First-principles data

LaBiO₂Se (No. 141), (116) surface by r2SCAN -> valence band maximum below the vacuum level 4.9 eV
zinc-blende InSb (No. 216), (110) surface by r2SCAN+rVV10 -> surface energy per unit area 0.6 J/m²
Nb₅Si₃B (No. 193) by r2SCAN -> G 136 GPa, Young's modulus of elasticity 336 GPa
ZnAl2SiN4 (Pmn21) by HSE06 -> computed smallest direct gap 5.35 eV
Ti₂SnO₆ (No. 15) by r2SCAN -> E_f -2.8 eV/atom
LuTe₃ (No. 11) by r2SCAN+D4 -> E_exfol 13.4 meV/Å^2
Mg5CdSn6As12 (I-4) by r2SCAN -> E_f -0.4 eV/atom
CsLa₂RuTe₂ (No. 164), (10-10) surface by r2SCAN (remark: perhaps lowered by a distortion) -> surface energy per unit area 0.2 J/m²
Zr4NbAgIn2 (I4/mcm) by r2SCAN -> E_f -0.2 eV/atom
Ba5V3O13 (P63/m) by r2SCAN+U -> calculated density 4.62 g/cm³, E_hull (compound itself excluded from the hull) 46 meV per atom
CaCdNb₂O₇ (No. 46), (011) surface by PBEsol (remark: may be polar) -> surface energy per unit area 1.0 J/m²
Er₅Rh₂B₈ (No. 65), NSP calculation by r2SCAN -> calculated density 9.47 g/cm³, density of states at the Fermi level 0.311 per eV per atom